Calculated properties

Ti2VC3 (space group Immm) / r2SCAN / spread of the superconducting gap over the Fermi surface in r2SCAN, with any correction for spin-orbit coupling 58 % / London penetration depth without defects in r2SCAN, with any correction for spin-orbit coupling 52 nm / coherence length without defects in r2SCAN, with any correction for spin-orbit coupling 108 nm / product of λ and the phonons' mean square energy in r2SCAN, with any correction for spin-orbit coupling 1238 meV² / logarithmic mean energy of the phonons that couple in r2SCAN, with any correction for spin-orbit coupling 36.9 meV
Zr5C4O (space group No. 166) / r2SCAN / spread of the superconducting gap over the Fermi surface in r2SCAN, with any correction for spin-orbit coupling 33 % / London penetration depth without defects 65 nm / coherence length without defects in r2SCAN, with any correction for spin-orbit coupling 16 nm / product of λ and the phonons' mean square energy in r2SCAN, with any correction for spin-orbit coupling 1367 meV² / logarithmic mean energy of the phonons that couple in r2SCAN, with any correction for spin-orbit coupling 25.4 meV
Sr2AlSi3 (space group Imm2) / r2SCAN / spread of the superconducting gap over the Fermi surface in r2SCAN, with any correction for spin-orbit coupling 47 % / London penetration depth without defects in r2SCAN, with any correction for spin-orbit coupling 62 nm / coherence length without defects in r2SCAN, with any correction for spin-orbit coupling 426 nm / product of λ and the phonons' mean square energy in r2SCAN, with any correction for spin-orbit coupling 276 meV² / logarithmic mean energy of the phonons that couple in r2SCAN, with any correction for spin-orbit coupling 18.4 meV
Zr4BN3 (space group No. 221) / r2SCAN / spread of the superconducting gap over the Fermi surface in r2SCAN, with any correction for spin-orbit coupling 59 % / London penetration depth without defects in r2SCAN, with any correction for spin-orbit coupling 46 nm / coherence length without defects in r2SCAN, with any correction for spin-orbit coupling 120 nm / product of λ and the phonons' mean square energy in r2SCAN, with any correction for spin-orbit coupling 1058 meV² / logarithmic mean energy of the phonons that couple in r2SCAN, with any correction for spin-orbit coupling 31.6 meV / thermodynamic critical field at 0 K 46 mT
Ti4ON3 (space group No. 221) / r2SCAN / spread of the superconducting gap over the Fermi surface in r2SCAN, with any correction for spin-orbit coupling 46 % / London penetration depth without defects in r2SCAN, with any correction for spin-orbit coupling 38 nm / coherence length without defects in r2SCAN, with any correction for spin-orbit coupling 16 nm / product of λ and the phonons' mean square energy in r2SCAN, with any correction for spin-orbit coupling 1257 meV² / logarithmic mean energy of the phonons that couple in r2SCAN, with any correction for spin-orbit coupling 24.9 meV